Computed values

With r2SCAN-D4//ωB97X-D3(BJ), we obtain for the ionizing electron–Ir(SiH3)(CO) collision producing Ir(CO) + SiH3⁺ + 2e in the gas phase (remark: not checked against measurements; includes a large, rough spin-orbit shift) a thermodynamic threshold (T = 0 K) of 11.19 eV.
Calculations on dissociative electron attachment to gas-phase MoCl2(CO) producing MoCl2⁻ and CO with ωB97M-V//ωB97X-D3(BJ) (remark: not checked against measurements; a ground state's spin is unsure) yield a thermodynamic threshold (T = 0 K) of -1.38 eV.
With CCSD(T)//ωB97X-D3(BJ), we obtain for gas-phase Ni(CO)2⁺ production via e⁻ + Ni(CO)2(OH2) → Ni(CO)2⁺ + H2O + 2e⁻ (remark: not checked against measurements; some of this molecule's thresholds have a large triples correction) a thermodynamic threshold (T = 0 K) of 8.51 eV.
With PBE0-D3(BJ)//ωB97X-D3(BJ), we obtain for the gas-phase ion-pair formation e⁻ + Si(OH)2(OEt) → Si(OH)(OEt)⁺ + OH⁻ + e⁻ (remark: not checked against measurements) a thermodynamic threshold (T = 0 K) of 10.34 eV.
With B2GP-PLYP-D3(BJ)//ωB97X-D3(BJ), we obtain for the gas-phase dissociative ionization e⁻ + Si(CH2tBu)Cl3 → SiCl3 + CH2tBu⁺ (rearranged) + 2 e⁻ (remark: not checked against measurements) a thermodynamic threshold (T = 0 K) of 10.26 eV.
With CCSD(T)//ωB97X-D3(BJ), we obtain for the polar dissociation of an isolated SnH(NH2)2 molecule to SnH(NH2)⁺ and NH2⁻ by electron impact (remark: not checked against measurements) a thermodynamic threshold (T = 0 K) of 9.37 eV.
With r2SCAN-D4//ωB97X-D3(BJ), we obtain for the gas-phase dissociative electron attachment e⁻ + GeMe2Et → GeMeEt⁻ + CH3 (remark: not checked against measurements) a thermodynamic threshold (T = 0 K) of 1.31 eV.
With r2SCAN-D4//ωB97X-D3(BJ), we obtain for the gas-phase dissociative ionization e⁻ + Nb(NH2) → Nb⁺ + NH2 + 2 e⁻ (remark: not checked against measurements; an atom's spin-orbit lowering may be too small) a thermodynamic threshold (T = 0 K) of 10.83 eV.
With ωB97M-V//ωB97X-D3(BJ), we obtain for the gas-phase DI channel e⁻ + TaO(OH) → 2e⁻ + Ta(OH)⁺ + O (remark: not checked against measurements; spin-contaminated; a ground state's spin is unsure) a thermodynamic threshold (T = 0 K) of 14.94 eV.
With r2SCAN-D4//ωB97X-D3(BJ), we obtain for the gas-phase dissociative ionization e⁻ + IrMe → Ir + CH3⁺ + 2 e⁻ (remark: not checked against measurements) a thermodynamic threshold (T = 0 K) of 13.03 eV.
Calculations on the gas-phase dissociative ionization e⁻ + SiMe(OMe)2 → SiMe(OMe)⁺ + OCH3 + 2 e⁻ with PBE0-D3(BJ)//ωB97X-D3(BJ) (remark: not checked against measurements) yield a thermodynamic threshold (T = 0 K) of 11.06 eV.
With r2SCAN-D4//ωB97X-D3(BJ), we obtain for the gas-phase ion-pair formation e⁻ + AlMe3(NMe3) → AlMe2(NMe3)⁺ + CH3⁻ + e⁻ (remark: not checked against measurements) a thermodynamic threshold (T = 0 K) of 8.28 eV.